DFT results

r2SCAN+rVV10 gives a C atom (in CO; bonded to O, and to Ru of the surface; one of 2 alike) of reacted dicobalt hexacarbonyl tert-butylacetylene (split into C10H9Co2O4 (on Al and Ru), 2 × CO (on Ru) and H (on Ru)) on clean RuAl(110) (coverage 1.00 per nm²) (remark: other products may be lower) a d(C–O) of 1.16 Å, a distance from adsorbate C to the bonded surface Ru atom of 1.87 Å and a vertical distance above the highest heavy atom of the adsorbate-free surface of 1.9 Å.
r2SCAN+rVV10 predicts that a C atom (in C5CrO5; bonded to O and Cr, and to Cu of the surface; one of 4 alike) of reacted Cr(CO)6 (split into C5CrO5 (on Cu) and CO (on Cu)) on clean (111) surface of copper (coverage 1.14 per nm²) (remark: other products may be lower) has a d(C–O) of 1.16 Å, a d(C–Cr) of 1.92 Å, a distance from adsorbate C to the bonded surface Cu atom of 2.30 Å and a vertical distance above the highest heavy atom of the adsorbate-free surface of 2.4 Å.
DFT-r2SCAN gives interstitial C in alpha-Al2O3 (R-3c) (charge 0, C1 symmetry) a carbon–oxygen bond distance in the defect center of 1.310 Å and a total spin magnetic moment of 0 Bohr magnetons.
r2SCAN+rVV10 gives a C atom (bonded to O and Ru, and to 3 Ru of the surface; one of 3 alike) of intact adsorbed tricarbonyl(2,3-dimethylbutadiene)ruthenium on (2×2)-O_hcp/Ru(0001) at θ_O = 0.25 (coverage 0.99 per nm²) (remark: at best metastable, as a reacted form is lower) a d(C–O) of 1.24 Å, a d(C–Ru) of 2.00 Å, a d_min(C_ads–Ru_surf) of 2.17 Å, a maximum C–Ru bond distance to the substrate of 2.22 Å and a vertical distance above the highest heavy atom of the adsorbate-free surface of 0.5 Å.
r2SCAN+rVV10 predicts that a C atom (bonded to O and Ru, and to 3 W of the surface; one of 3 alike) of intact adsorbed tricarbonyl(2,3-dimethylbutadiene)ruthenium on clean (110) surface of tungsten (coverage 0.88 per nm²) (remark: at best metastable, as a reacted form is lower) has a d(C–O) of 1.37 Å, a d(C–Ru) of 2.01 Å, a d_min(C_ads–W_surf) of 2.16 Å, a maximum C–W bond distance to the substrate of 2.30 Å and a vertical distance above the highest heavy atom of the adsorbate-free surface of 1.4 Å.
r2SCAN+rVV10 predicts that a C atom (bonded to O and Ru, and to 2 Mo of the surface) of intact adsorbed RuCpEt(CO)2 on O-covered Mo(110) (0.50 ML, threefold sites, 2×1) (coverage 0.89 per nm²) has a d(C–O) of 1.24 Å, a d(C–Ru) of 1.91 Å, a d_min(C_ads–Mo_surf) of 2.26 Å, a maximum C–Mo bond distance to the substrate of 2.43 Å and a vertical distance above the highest heavy atom of the adsorbate-free surface of 0.9 Å.
r2SCAN+rVV10 predicts that a C atom (bonded to O and 2 C, and to Si of the surface) of intact adsorbed hexafluoroacetylacetone (enol) on p(2×2) asymmetric-dimer reconstruction of clean Si(100) (coverage 0.85 per nm²) has a d(C–O) of 1.44 Å, a shortest C–C bond of 1.50 Å, a maximum bond distance r_max(C–C) of 1.52 Å, a distance from adsorbate C to the bonded surface Si atom of 1.95 Å and a vertical distance above the highest heavy atom of the adsorbate-free surface of 1.6 Å.
RPBE at r2SCAN's lattice predicts that a pair made of a C dopant on an O site and an O vacancy (C_O–V_O) in β-gallia (No. 12) (charge +2, at a 3-fold site of O and a 4-fold site of O, C1 symmetry) (remark: the structure may be metastable in r2SCAN) has a carbon–oxygen bond distance in the defect center of 1.553 Å.
r2SCAN+rVV10 gives a C atom (in a molecule with no bond to the surface; bonded to O and 2 C) of intact adsorbed acetone on (101) face of alpha-cristobalite SiO2 carrying 4.9 hydroxyls per square nanometre as single silanols (coverage 0.61 per nm²) a d(C–O) of 1.23 Å, a length of the C–C bond of 1.49 Å and a vertical distance above the highest heavy atom of the adsorbate-free surface of 1.3 Å.
r2SCAN+rVV10 gives a C atom (in C5MoO5; bonded to O and Mo; one of 2 alike) of the adsorbed product of the step Mo(CO)6 → Mo(CO)5* + CO* on clean (111) surface of platinum (coverage 0.94 per nm²) (remark: the program warned about the relaxation's electronic state; the product may have lower forms) a d(C–O) of 1.14 Å, a d(C–Mo) of 2.05 Å and a vertical distance above the highest heavy atom of the adsorbate-free surface of 2.7 Å.
r2SCAN+rVV10 predicts that a C atom (bonded to O and Mo; one of 6 alike) of intact adsorbed Mo(CO)6 on monoclinic HfO2 (-111) surface after fluorination (18.3 × 10¹⁴ F atoms/cm²) (coverage 0.76 per nm²) (remark: the surface is metastable, as it has a lower form; a bond of the surface opens) has a d(C–O) of 1.14 Å, a d(C–Mo) of 2.07 Å and a vertical distance above the highest heavy atom of the adsorbate-free surface of 1.8 Å.
r2SCAN+rVV10 predicts that a C atom (bonded to O and Mo; one of 6 alike) of intact adsorbed Mo(CO)6 on bare amorphous InGaZnO4 (coverage 0.86 per nm²) (remark: one small patch, and a learned potential made the glass) has a d(C–O) of 1.14 Å, a d(C–Mo) of 2.07 Å and a vertical distance above the highest heavy atom of the adsorbate-free surface of 3.4 Å.
r2SCAN+rVV10 gives a C atom (bonded to O and 2 C) of intact adsorbed acetylacetone (enol) on Ir(111)-(2×2) with 0.25 ML of O in fcc sites (coverage 0.98 per nm²) (remark: a bond of the surface opens) a d(C–O) of 1.24 Å, a shortest C–C bond of 1.49 Å, a maximum bond distance r_max(C–C) of 1.50 Å and a vertical distance above the highest heavy atom of the adsorbate-free surface of 1.7 Å.
r2SCAN+rVV10 predicts that a C atom (in C5MoO5; bonded to O and Mo; one of 2 alike) of reacted Mo(CO)6 (split into C5MoO5 (on Co) and CO (on Co)) on bare Co(0001) (coverage 1.19 per nm²) (remark: other products may be lower) has a d(C–O) of 1.14 Å, a d(C–Mo) of 2.01 Å and a vertical distance above the highest heavy atom of the adsorbate-free surface of 3.9 Å.
r2SCAN+rVV10 gives a C atom (bonded to O and Co, and to Si and Ti of the surface) of intact adsorbed CoCp(CO)2 on clean (001)-oriented C54 TiSi2 surface (coverage 0.64 per nm²) (remark: the thin slab distorts; the surface is metastable, as it has a lower form; at best metastable, as a reacted form is lower; a bond of the surface opens) a d(C–O) of 1.25 Å, a d(C–Co) of 1.81 Å, a distance from adsorbate C to the bonded surface Si atom of 2.17 Å, a distance from adsorbate C to the bonded surface Ti atom of 2.18 Å and a vertical distance above the highest heavy atom of the adsorbate-free surface of 1.6 Å.
r2SCAN+rVV10 predicts that a C atom (in C5HF6O2; bonded to O and 2 C; one of 2 alike) of reacted hexafluoroacetylacetone (enol) (split into C5HF6O2 (on Zr) and H (on O)) on hydroxylated m-ZrO2(-111) at a bridging OH coverage of 4.5 nm⁻² (coverage 0.75 per nm²) (remark: other products may be lower) has a d(C–O) of 1.24 Å, a shortest C–C bond of 1.42 Å, a maximum bond distance r_max(C–C) of 1.55 Å and a vertical distance above the highest heavy atom of the adsorbate-free surface of 1.6 Å.
r2SCAN+rVV10 gives a C atom (in C5H7O; bonded to O and 2 C) of reacted acetylacetone (enol) (split into C5H7O (on Ta) and OH (on Ta)) on clean, distorted cubic TaN(100) surface (coverage 0.65 per nm²) (remark: the thin slab distorts; the surface is metastable, as it has a lower form; other products may be lower) a d(C–O) of 1.30 Å, a shortest C–C bond of 1.40 Å, a maximum bond distance r_max(C–C) of 1.50 Å and a vertical distance above the highest heavy atom of the adsorbate-free surface of 2.5 Å.
r2SCAN+rVV10 predicts that a C atom (bonded to O and Ru, and to Ti of the surface) of intact adsorbed tricarbonyl(1,3-cyclohexadiene)ruthenium on bare TiN(100) (coverage 0.86 per nm²) has a d(C–O) of 1.23 Å, a d(C–Ru) of 2.03 Å, a distance from adsorbate C to the bonded surface Ti atom of 2.15 Å and a vertical distance above the highest heavy atom of the adsorbate-free surface of 1.9 Å.
r2SCAN+rVV10 gives a C atom (bonded to O and 3 C) of gaseous 1-dimethylamino-2-methyl-2-propanol (Hdmamp) (isolated molecule) a d(C–O) of 1.43 Å, a shortest C–C bond of 1.52 Å and a maximum bond distance r_max(C–C) of 1.54 Å.